First-principles data

Formula & System & Theory & Remark & Core-level Ta 4f7/2 binding energy (from the Fermi level, calibrated to one measured line) [eV] \\
\hline
clean, distorted cubic TaN(100) surface & surface Ta atom (bonded to 5 N, and to F of the adsorbate; 0.5 Å below the adsorbate-free surface's top heavy atom; one of 2 alike) beside reacted F2 (split into 2 × F (on Ta)), 0.65 nm⁻² coverage & RPBE ΔSCF on r²SCAN+rVV10 geometries & its lab check passed, but had no case like this; the thin slab distorts; the surface is metastable, as it has a lower form; the slab is probably too thin, so it may be 0.4 eV off; its calibration, in a metal, may not carry over; other products may be lower & 24.14 \\